Simulation summary

rhombohedral Rh₂V₂C [R-3m] | DFT-r2SCAN | shear modulus 124 GPa | Young's modulus (Y) 318 GPa | Poisson's ratio 0.29 | calculated density 8.96 g/cm³ | B 248 GPa | Ranganathan–Ostoja-Starzewski anisotropy index 0.43
YS2 [P21/c] | DFT-r2SCAN | energy offset between the first and second valence bands 0.00 eV
tetragonal PtRh₂Sc [P4/mmm] | DFT-r2SCAN | ε_2 at 3 eV excluding the intraband (Drude) term 22 | ε_2 at 5 eV excluding the intraband (Drude) term 9.1
FePd2 [Immm] | DFT-r2SCAN | real part of the dielectric constant at a wavelength of 633 nm -5.4 | imaginary permittivity ε″ at 633 nm 32
orthorhombic InBePO₄ [Pna2₁] | r²SCAN shifted to the HSE06 gap | n(0) 1.99 | clamped-ion dielectric permittivity ε(∞) 3.95 | RI at 589 nm 2.09 | long-wavelength birefringence 0.223 | birefringence Δn at 589 nm 0.319 | ν_d 13
orthorhombic Rh₅Zr [Cmmm] | DFT-r2SCAN | bulk modulus B_0 241 GPa
tetragonal Pd₂YGeSi [I4mm] | DFT-r2SCAN | density of states at the Fermi level 0.44 per eV per atom
orthorhombic PtBa₂Si₃ [Fmmm] | DFT-r2SCAN | volume 26 Å^3/atom
orthorhombic NiLaCa [Cmcm] | DFT-r2SCAN | shear modulus 11.3 GPa | Young's modulus (Y) 30.2 GPa | Poisson's ratio 0.34 | calculated density 4.46 g/cm³ | B 29.5 GPa | Ranganathan–Ostoja-Starzewski anisotropy index 1.4
triclinic KSbSeS [P-1] | r²SCAN+rVV10 | ΔE_hull 3 meV/atom | cohesive energy (E_coh) 3.21 eV per atom | calculated density 3.71 g/cm³ | formation energy with SOC -0.833 eV per atom
orthorhombic NbI₂Br₂ [Immm] | r²SCAN+rVV10 | energy offset between the first and second valence bands 0.21 eV
orthorhombic In₅RhMg₂ [Cmcm] | DFT-r2SCAN | Rh 4d electron count per atom (filled states) 8.7 | band center ε_4d − E_F of occupied Rh states -2.38 eV | In 5s electron count per atom (filled states) 1.3 | band center ε_5s − E_F of occupied In states -5.28 eV | In 5p electron count per atom (filled states) 2.1 | band center ε_5p − E_F of occupied In states -3.35 eV
MoTeSe [R3m] | r²SCAN+rVV10 shifted to the HSE06 gap | n(0) 3.78 | clamped-ion dielectric permittivity ε(∞) 14.3 | RI at 589 nm 4.58 | long-wavelength birefringence 0.795 | birefringence Δn at 589 nm 1.095 | lowest photon energy with direct absorption coefficient α_dir ≥ 1 μm⁻¹ 1.68 eV
triclinic MnNi₂SbO₆ [P1] | r²SCAN+U | ΔE_hull 34 meV/atom | calculated density 6.16 g/cm³ | formation energy with SOC -1.570 eV per atom
hexagonal AlRhTi [P-62m] | DFT-r2SCAN | intraband plasma frequency 1.55 eV | Fermi-surface rms average of v_F 2.15 ×10⁵ m/s | electrical resistivity times electron MFP 50.5 ×10⁻¹⁶ Ω m² | minimum plasma frequency 1.53 eV | maximum plasma frequency 1.60 eV | resistivity scaling figure of merit ρλ for the best axis 49.2 ×10⁻¹⁶ Ω m²
cubic BiCa₂O₄ [Fd-3m] | DFT-r2SCAN | average net Bader charge per Ca atom 1.57 e | average net Bader charge per Bi atom 2.04 e | average net Bader charge per O atom -1.29 e